Computed values

crystal & symmetry & system & functional & remark & result \\
\hline
H/Si(110) at a coverage of one H on every top-layer Si atom & - & etch step (*Si)(*SiH)2SiF + H2O(g) → (*SiH)2SiF(OH) + *SiH (H2O breaking the Si-Si back bond), A$_{cell}$ = 1.25 nm² & r2SCAN+rVV10 & not checked against measurements & reactant adsorption energy (negative if bound) -0.24 eV; ΔE$_{rxn}$ from isolated reactants to product -0.59 eV \\
amorphous indium gallium zinc oxide with an atomic ratio of In:Ga:Zn = 1:1:2 & - & Zn atom (bonded to 4 O; 3.38 Å from the defect) at an O vacancy holding two H (charge 0; as two H on metals; the missing O was bonded to 1 In, 1 Ga and 2 Zn; nearest metals In at 1.9 Å, Zn at 2.4 Å, Zn at 2.4 Å, Ga at 2.7 Å and Zn at 3.4 Å) & LAK on r2SCAN geometries & such values missed their lab check; a learned potential made the glass; includes a lasting rearrangement of the glass & ⁶⁷Zn C_Q 34.1 MHz \\
bare rutile TiO$_{2}$(110) with atomic F adsorbed & - & coverage of 0.87 nm⁻² & RPBE-D3//r2SCAN+rVV10 & not checked against measurements; a self-trapped state could be lower; the gap nearly closes, so it's sensitive to the cell and method; depends on the slab's thickness & adsorption energy, negative when adsorption is favourable -2.59 eV; adsorption energy relative to ½ F$_{2}$ -1.61 eV \\
product complex of the vapor-phase ligand redistribution AlH(CH$_{3}$)$_{2}$ + SiH$_{2}$I$_{2}$ → Al(CH$_{3}$)$_{2}$I + SiH$_{3}$I & - & singlet spin state & PW6B95-D3(BJ)//ωB97X-D3(BJ) & not checked against measurements & enthalpy relative to the separated reactants at 298 K -120.5 kJ/mol \\
C2(ads) on hex. MoSi$_{2}$(10-11) (Si-term.) & - & - & RPBE//rev-vdW-DF2 & the same calculation in rev-vdW-DF2 missed its lab check & energy of formation from CH$_{4}$(g) and H$_{2}$(g) 4.50 eV \\
amorphous indium gallium zinc oxide with an atomic ratio of In:Ga:Zn = 5:1:6 & - & In atom (bonded to 5 O; to 6 O without the defect; 2.24 Å from the defect) at an O vacancy (charge +2; the missing O was bonded to 4 In; nearest metals In at 1.8 Å, In at 2.2 Å, In at 2.2 Å, In at 2.8 Å and In at 3.6 Å) & HSE06 on r2SCAN geometries & such values missed their lab check, which had only other elements; a learned potential made the glass; includes a lasting rearrangement of the glass & ¹¹⁵In quadrupolar coupling constant C_Q -234 MHz \\
isolated system of one neutral vanadium atom and one neutral gallium atom & - & lowest-energy electronic solution found, vs. two non-interacting atoms & scalar-relativistic CCSD(T) & not checked against measurements & V(r = 2.2 Å) -0.704 eV \\
the reaction Ir(EtCp)(cod)* + H* → Ir(cod)* + EtCpH* on Ir(111) & - & EtCpH: 1-ethylcyclopentadiene, cod: 1,5-cyclooctadiene & harmonic transition-state theory on rev-vdW-DF2 & this method missed its lab check on barriers; the path may rise further; only an estimate, as no saddle converged & log10 of the forward rate coefficient in s⁻¹ per surface site at 200 °C, for unit coverages of the reactants 3.1; log10 of the forward rate coefficient in s⁻¹ per surface site at 300 °C, for unit coverages of the reactants 4.6; log10 of the forward rate coefficient in s⁻¹ per surface site at 400 °C, for unit coverages of the reactants 5.7; log10 k$_{b}$ (s⁻¹ per site, unit coverages) at 300 °C -15.5 \\
Ga$_{2}$O$_{3}$ in the amorphous phase & - & O atom (bonded to 3 Ga; 2.56 Å from the defect) at an O vacancy (charge 0; the missing O was bonded to 3 Ga; nearest metals Ga at 1.5 Å, Ga at 1.7 Å, Ga at 2.0 Å, Ga at 2.8 Å and Ga at 3.1 Å) & HSE06 on r2SCAN geometries & such values missed their lab check; a learned potential made the glass & C_Q (e²qQ/h) of ¹⁷O 6.96 MHz \\
the reaction Ti(CH3CH(CH3)O)3(NH)* → Ti(CH3CH(CH3)OH)(CH3CH(CH3)O)2N* on N/Ti-terminated TiN(100) & - & - & r2SCAN+rVV10//rev-vdW-DF2 & this method puts whole depositions too far uphill & reaction energy relative to isolated adsorbed species, without coadsorbate interactions 1.61 eV \\
Hf$_{0.5}$Zr$_{0.5}$O$_{2}$ in the polar orthorhombic Pca2_1 structure with Gd replacing 6.25% and Sc replacing 6.25% of the cations, charge-balanced by vacancies on 3.12% of the O sites & - & stress-free, one Hf$_{14}$Zr$_{14}$Gd$_{2}$Sc$_{2}$O$_{62}$ SQS, monodomain, 1 = long axis, 3 = polarization direction with fluorite as the nonpolar reference & r2SCAN+rVV10 & the polar phase is strongly distorted; functionals disagree widely & e33^clamped-ion 0.44 C/m²; relaxed-ion minus clamped-ion piezoelectric constant e33 -0.41 C/m² \\
the Σ25 (430)[001] symmetric tilt grain boundary in rock-salt MgO & - & - & HSE06 & not checked against measurements; may depend on the cell's size & GBE (grain boundary energy) 1.515 J m⁻² \\
gas-phase dissociative ionization e⁻ + ZnEt(OSiMe3) → ZnEt + OSiMe3⁺ (rearranged) + 2 e⁻ & - & - & ωB97M-V//ωB97X-D3(BJ) & not checked against measurements & thermochemical threshold at 0 K 10.49 eV \\
reaction TiCpCl3* + Al* → TiCpCl2* + AlCl* on Al-terminated Al3Ti(110) & - & - & RPBE//rev-vdW-DF2 & this method puts whole depositions too far uphill & reaction energy relative to isolated adsorbed species, without coadsorbate interactions -0.77 eV \\
isolated system of one neutral ruthenium atom and one neutral bismuth atom & - & lowest-energy electronic solution found, vs. two non-interacting atoms & scalar-relativistic CCSD(T) & not checked against measurements; lacks spin-orbit coupling, which matters here; less sure, as one determinant describes the pair poorly & V(r = 1.3 Å) 88.73 eV \\
a-InGaZnO$_{4}$ at a low density of 5.53 g/cm³ & - & In atom (with a share of the trapped electrons; neighbours O at 2.14, 2.18, 2.18 and 2.59 Å; nearest metal Zn at 2.64 Å; 2.88 Å from the defect) at an O vacancy holding one H (charge -1; as H on metal; the missing O was bonded to 1 Ga and 2 Zn; nearest metals Ga at 1.8 Å, Zn at 2.1 Å, Zn at 2.6 Å, In at 2.9 Å and Ga at 3.1 Å) & HSE06 ΔSCF on r2SCAN geometries & not checked against measurements; a learned potential made the glass; the structure isn't a minimum in HSE06; it may ionize in a larger cell; metals trap two of the electrons, and in HSE06 such forms are almost never as stable as charge +1; includes a lasting rearrangement of the glass; without the cell's charged background, about 0.2 eV higher per unit of positive charge & In 3d chemical shift in binding energy, referenced to the average of all In sites in the defect-free film -0.79 eV \\
the reaction C2H2* → 2 CH* on Rh(111) precovered with 6.0 CO per nm² & - & 1.01 nm² cell & harmonic transition-state theory on RPBE//rev-vdW-DF2 & any barrier to entering the layer is left out & log10 of the reactive sticking coefficient at 300 °C, neglecting site blocking by the layer 0.0 \\
unsupported 8-cation-layer (101) slab cleaved from ferroelectric o-ZrO$_{2}$ (Pca21) & - & polar axis ∥ c, O→N substitution on the (+) face and H⁺ added on the (−) face, 1 each per cell (37 Å²) & r2SCAN+rVV10 & not checked against measurements & distance between cation planes 1 and 2, counting from the positively polarised side 1.333 Å; distance between cation planes 2 and 3, counting from the positively polarised side 1.999 Å; distance between cation planes 3 and 4, counting from the positively polarised side 1.786 Å; distance between cation planes 4 and 5, counting from the positively polarised side 1.859 Å; distance between cation planes 5 and 6, counting from the positively polarised side 1.800 Å; distance between cation planes 6 and 7, counting from the positively polarised side 1.926 Å \\
the gas-phase dissociation InH(NMe2) → In(NMe2) + H & - & - & B2GP-PLYP-D3(BJ)//ωB97X-D3(BJ) & not checked against measurements & BDE at 0 K 0.92 eV \\
gaseous RuOF2 & - & - & PBE0-D3(BJ) & a ground state's spin is unsure & energy of the triplet relative to the singlet 1.6 kJ/mol \\
a-Si$_{3}$N$_{4}$ (NH$_{2}$ areal density = 4.3 nm⁻², NH areal density = 4.3 nm⁻²) & - & etch step (*N)2SiF2 + H2O(g) → (*N)SiF2(OH) + *NH (H2O breaking the Si-N back bond; once the site has reacted with 1 HF; the site also has a dative bond to *NH), at the Si that starts bonded to F at 1.64, F at 1.68, N at 1.86, N at 1.96 and N at 1.97 Å, whose 1.96 Å bond breaks, 1.16 nm² cell & r2SCAN+rVV10 & its edge-sharing tetrahedra may be unusually reactive; one patch of a glass that a learned potential made; one site of one small amorphous model; other bonds change too; the surface is metastable, as it has a lower form & zero-point energy difference, product minus isolated reactants 0.15 eV \\
clean Si0.75Ge0.25(001)-2×1 & - & band of the scissor of SiH2 bonded to Si (mixed with the scissor of SiH2 bonded to two Si; one mode per cell) at the reacting site after the step Si2H6(g) → Si2H5* + H* (at the two atoms of one dimer (bare Si and bare Si)), 2.4 nm² per periodic cell & rev-vdW-DF2 & the product may have lower forms & vibrational frequency in the harmonic approximation 866 cm^-1 \\
elementary step MoO$_{2}$(NH$_{2}$)Cl$_{2}$* → MoO$_{2}$Cl$_{2}$* + NH$_{2}$* on the Mo/N termination of β-Mo$_{2}$N(001) & - & - & optB88-vdW//rev-vdW-DF2 & the same calculation in rev-vdW-DF2 missed its lab check & activation energy from the adsorbed reactant 0.51 eV \\
a-SiO$_{2}$ with an OH site density of 4.1 sites/nm² & - & TiBr4 adsorbed, 1.45 nm² supercell, gas pressure 10 Pa & transition-state theory on HSE06-D3(BJ)//r2SCAN+rVV10 & not checked against measurements; one patch of a glass that a learned potential made; the reference surface relaxed to a lower form; the slab has a lower form & log₁₀ of the equilibrium fractional surface coverage of the undissociated molecule at 250 °C, reactions excluded -5.9 \\
amorphous indium gallium zinc oxide with an atomic ratio of In:Ga:Zn = 2:1:2 & - & O atom (bonded to 2 In and 2 Zn; 3.01 Å from the defect) at interstitial H (charge +1; as a hydroxyl; nearest metals Zn at 2.5 Å, Zn at 2.6 Å, In at 2.8 Å, Zn at 2.9 Å and Zn at 3.0 Å) & r2SCAN & such values missed their lab check; a learned potential made the glass & C_Q (e²qQ/h) of ¹⁷O 3.46 MHz; quadrupolar asymmetry 0.47 \\
C6* ring-to-chain transformation on the (0001) surface of ruthenium & - & chain-C6: a chain of bare carbon atoms, ring-C6: a ring of bare carbon atoms & rev-vdW-DF2 & not checked against measurements & reaction energy relative to isolated adsorbed species, without coadsorbate interactions -0.49 eV \\
single S impurity on a subsurface Ni site 3.4 Å deep in ferromagnetic Ni(100) & - & - & r2SCAN+rVV10 on rescaled rev-vdW-DF2 geometries & the same calculation in rev-vdW-DF2 missed its lab check on pure metals & substitutional formation energy (S from H$_{2}$S(g) − H$_{2}$(g), Ni to ferromagnetic solid Ni) 0.50 eV; segregation energy relative to the equivalent site 5.2 Å below the surface (negative if this site is favored) -0.02 eV \\
Zn-Ta co-doped wurtzite AlN with 16.7% Zn and 8.33% Ta on the cation sites & - & cell and ions relaxed to zero stress, one Al$_{36}$Zn$_{8}$Ta$_{4}$N$_{48}$ SQS cell, single ferroelectric domain & LDA & not checked against measurements & e33 piezoelectric coefficient 1.71 C/m²; e31 piezoelectric coefficient -0.57 C/m²; e15 piezoelectric coefficient -0.31 C/m²; e31,f piezoelectric coefficient of a substrate-clamped film -1.22 C/m² \\
4H-carborundum & P6$_{3}$mc & interstitial O complexed with a Cl atom occupying a C lattice site ($\mathrm{O_{i}}$–$\mathrm{Cl_{C}}$), minimum-energy configuration at every charge state & HSE06 & not checked against measurements & P$_{min}$ (q = 0), lowest principal value of the elastic dipole tensor P$_{ij}$ (P > 0 for expansion) 21.8 eV; P$_{2}$ (q = 0), elastic dipole tensor eigenvalue with P$_{1}$ ≤ P$_{2}$ ≤ P$_{3}$ (positive for expansion) 27.5 eV; highest principal component of the elastic dipole tensor, P$_{max}$ (charge state 0, positive for expansion of the host) 32.2 eV \\
one Pb atom on suspended graphene bearing a triple-vacancy defect & - & - & RPBE on r2SCAN+rVV10 geometries & not checked against measurements; leaving the opening costs more & out-of-plane migration barrier through the layer from the landing site 2.35 eV \\
polar orthorhombic (Pca21) Hf0.5Zr0.5O2 with La on 6.25% of the cation sites and F on 3.12% of the anion sites & - & stress-free, one quasi-random Hf15Zr15La2O62F2 cell, single domain, axis 1 the long one and 3 along the polarization as counted from fluorite & LDA & not checked against measurements & elastic stiffness C$_{11}$ 377 GPa; elastic stiffness C$_{22}$ 388 GPa; elastic stiffness C$_{33}$ 373 GPa; elastic stiffness C$_{23}$ 141 GPa; elastic stiffness C$_{13}$ 128 GPa; elastic stiffness C$_{12}$ 161 GPa \\
OH on an outer site of N in free-standing monolayer MoSi2N4 & - & - & HSE06 & - & ground-state charge for electron chemical potential at midgap 0.00 e; unique stable charge state 0.00 e \\